Computed values

YNiC2 [Amm2] was studied in r2SCAN+rVV10, where its density of states within about 0.4 eV of the Fermi energy equals 0.279 states/eV per atom.
Within r2SCAN, Zr2S2TeSe [P3m1] is found to have a density of states within about 0.4 eV of the Fermi energy of 0.152 states/eV per atom.
Within WC, TiPdPtNiSi₄ [Pm] (1 + 1 superlattice) (remark: doubtful: the average over energy may be far from the value at the Fermi level itself, and can even change the other way) is found to have a density of states within about 0.4 eV of the Fermi energy of 0.541 states/eV per atom.
Within PBE, NbPbS₂ [P6₃/mmc] is found to have a density of states within about 0.4 eV of the Fermi energy of 0.326 states/eV per atom.
Ti2TaAlC2 [P63/mmc] was studied in PBEsol, where its density of states within about 0.4 eV of the Fermi energy equals 0.346 states/eV per atom.
BaSrTiRuO₆ [P4/mmm] (2 + 2 superlattice) was studied in PBE (remark: doubtful), where its density of states within about 0.4 eV of the Fermi energy equals 0.335 states/eV per atom.
Within PBE, TaNbPSbS₂ [Cm] (1 + 1 superlattice) (remark: doubtful: the average over energy may be far from the value at the Fermi level itself, and can even change the other way) is found to have a density of states within about 0.4 eV of the Fermi energy of 0.401 states/eV per atom.
Ti2NbVSi3Pd [Pmmm] (2 + 2 superlattice) was studied in PBEsol, where its density of states within about 0.4 eV of the Fermi energy equals 0.679 states/eV per atom.
Within PBEsol, ordered NiSb₀.₂₅P₀.₂₅As₀.₅ [Pmm2] (1 + 1 superlattice) is found to have a density of states within about 0.4 eV of the Fermi energy of 0.558 states/eV per atom.
Within r2SCAN, RuCoNi [P3m1] is found to have a density of states within about 0.4 eV of the Fermi energy of 1.184 states/eV per atom, a spin polarisation near the Fermi level of -25.90 % and a highest spin moment of any atom of 1.959 μ_B.
silver subfluoride (Ag₂F) was studied in PW91, where its density of states within about 0.4 eV of the Fermi energy equals 0.121 states/eV per atom.
Within PBE, PdNiZn₂ [Pmmm] is found to have a density of states within about 0.4 eV of the Fermi energy of 0.318 states/eV per atom.
RuSi₂ [Fm3̄m] was studied in LDA, where its density of states within about 0.4 eV of the Fermi energy equals 0.639 states/eV per atom.
Within LDA, PdCo₂Pt [C2/m] is found to have a density of states within about 0.4 eV of the Fermi energy of 1.209 states/eV per atom, a spin polarisation near the Fermi level of -59.29 % and a highest spin moment of any atom of 1.834 μ_B.
Within PBEsol, FePtPdNi [Pmmm] is found to have a density of states within about 0.4 eV of the Fermi energy of 0.986 states/eV per atom, a spin polarisation near the Fermi level of -51.41 % and a highest spin moment of any atom of 3.189 μ_B.
LaCuSn [P6₃/mmc] was studied in PBEsol (remark: doubtful: the average over energy may be far from the value at the Fermi level itself, and can even change the other way), where its density of states within about 0.4 eV of the Fermi energy equals 0.503 states/eV per atom.